Within rev-vdW-DF2, the surface reaction SiF(CH₃)₂_ads → Si(CH₃)₂_ads + F_ads on single-crystal Mo(110) is found to have a Si–F distance in the transition state, breaking bond of 2.38 Å, a ν_imag of the transition state (magnitude, slab frozen) of 115 1/cm, a transition-state net Bader charge of the adsorbate of -0.71 e and a ΔZPE‡ (forward) of -0.04 eV.
P substituting for Hf (PHf) in monoclinic hafnium dioxide (No. 14) (charge -1, C1 symmetry, atom: the defect's P, with 3 O as neighbours) was studied in r²SCAN, where its Einstein frequency along the stiffest axis (all other atoms fixed) equals 518 1/cm, its second-highest vibrational wavenumber from the single-atom partial Hessian (all other atoms frozen) equals 492 1/cm and its lowest vibrational wavenumber from the single-atom partial Hessian (all other atoms frozen) equals 439 1/cm.
Within harmonic transition-state theory on RPBE//rev-vdW-DF2, the reaction Ru(C6H6)(chd)* → Ru(C6H6)* + chd* on Ru/Si-terminated CsCl-type RuSi(110) (chd: 1,3-cyclohexadiene) (remark: only an estimate, as no saddle converged) is found to have a log₁₀(k_−1/s⁻¹), reverse step, per site with θ = 1 for each reacting adsorbate, T = 300 °C of -24.7 and a log10 of the reactive sticking probability at 300 °C of -35.7.
Within r2SCAN-D4//ωB97X-D3(BJ), gaseous AlHI2 (name: hydridodiiodoaluminium) is found to have an adiabatic IE of 9.22 eV.
the gas-phase reaction Sc(Me-amd)Cp2 → Sc(CH3NC(CH2)NCH3)Cp + CpH (Me-amd: N,N'-dimethylacetamidinate) was studied in transition-state theory on ωB97M(2)//PBE0-D3(BJ) with Lindemann falloff (remark: the same calculation in ωB97M-V missed its lab check on main-group rates; the saddle lies below the separated products), where its log10(k/s⁻¹) at 300 °C and 100 Pa N₂ equals -10.7.
Within r2SCAN+rVV10, m-phase ZrO₂ (P21/c) containing gallium at 12.5% and tantalum at 12.5% of all cations (fully relaxed Zr₂₄Ga₄Ta₄O₆₄ supercell, one special quasi-random structure) is found to have an average dynamical charge of Ga, Born (transverse) of 3.64 e, an average dynamical charge of Zr, Born (transverse) of 5.30 e, an average dynamical charge of Ta, Born (transverse) of 6.24 e and an average dynamical charge of O, Born (transverse) of -2.61 e.
wurtzite GaN co-doped with Mg (16.7% of cation sites) and Hf (16.7% of cation sites) (fully relaxed Ga₃₂Mg₈Hf₈N₄₈ supercell, one special quasi-random structure) was studied in r²SCAN (remark: the same calculation in r2SCAN+rVV10 missed its lab check), where its ε_∞,⊥ equals 5.55 and its electronic contribution-only relative permittivity ε_∞,33, 3 ∥ c equals 5.74.
Within PBE0-D3(BJ)//ωB97X-D3(BJ), the In⁻ + AsH₃ channel in DEA to In(AsH₃) in the gas phase (remark: not checked against measurements; an atom's spin-orbit lowering may be too small) is found to have a thermochemical threshold at 0 K of -0.27 eV.
Ru(cymene)(chd) adsorbed on Ru(0001) (chd: 1,3-cyclohexadiene, cymene: p-cymene) was studied in rev-vdW-DF2 (remark: this method missed its lab check on binding energies), where its adsorption Gibbs free energy ΔG_ads(T, p) at T = 200 °C and p = 10 Pa, harmonic approximation equals -0.48 eV, its adsorption Gibbs free energy ΔG_ads(T, p) at T = 300 °C and p = 10 Pa, harmonic approximation equals -0.18 eV and its adsorption Gibbs free energy ΔG_ads(T, p) at T = 400 °C and p = 10 Pa, harmonic approximation equals 0.11 eV.
the gas-phase dissociative electron attachment e⁻ + InMe(SMe) → In(SMe)⁻ + CH3 was studied in ωB97M-V//ωB97X-D3(BJ) (remark: not checked against measurements), where its thermochemical threshold at 0 K equals 0.46 eV.
Within RPBE, the O interstitial (Oᵢ) in fcc metallic rhodium (in the most stable geometry along its diffusion pathway) (remark: the same calculation in PBEsol missed its lab check) is found to have an isotropic elastic dipole (positive for lattice expansion) of 18.7 eV.
Within r²SCAN, a single interstitial Rh atom in a-Mo₂C (inserted into the largest voids, then relaxed, average over sites) (remark: not checked against measurements; a learned potential made the glass) is found to have a solution energy relative to bulk Rh of 0.73 eV.
Within HSE06+rVV10 on r2SCAN+rVV10 geometries, one Sn atom on free-standing pristine monolayer 1T-PtSe2 (remark: not checked against measurements; a trap on the path costs more to leave) is found to have a trans-sheet penetration energy barrier measured from the as-landed position of 1.55 eV.
Within r2SCAN with semicore states, an O atom (bonded to 1 In and 2 Zn at 1.86 to 2.16 Å) in a-InGaZnO (In:Ga:Zn = 1:3:6) (quenched, defect-free, sample ID 2) (remark: such values missed their lab check; a learned potential made the glass) is found to have a C_Q (e²qQ/h) of ¹⁷O of 3.59 MHz.
Within PBE0-D3(BJ)//ωB97X-D3(BJ), the gas-phase ion-pair formation e⁻ + Et2S → CH3CH2S⁻ + C2H5⁺ + e⁻ (parent molecule: diethyl sulfide) (remark: not checked against measurements) is found to have a thermochemical threshold at 0 K of 9.34 eV.
Within r²SCAN, a Zn atom (neighbours O at 1.99, 2.02 and 2.04 Å; H at 1.62 Å; nearest metal In at 2.90 Å; 1.62 Å from the defect) at an O vacancy holding one H (charge +1; as H on metal; the missing O was bonded to 3 In and 1 Zn; nearest metals Zn at 1.8 Å, In at 2.1 Å, In at 2.3 Å, In at 2.6 Å and In at 3.4 Å) in amorphous InZnO_x (In/Zn = 2/1) (remark: not checked against measurements; a learned potential made the glass; without the cell's charged background, about 0.2 eV higher per unit of positive charge; with the core hole its sign may differ) is found to have an initial-state Zn 1s core-level shift (CLS) from the mean Zn binding energy in the defect-free film of 0.65 eV and a defect-induced initial-state shift in the Zn 1s binding energy of the same atom of 0.48 eV.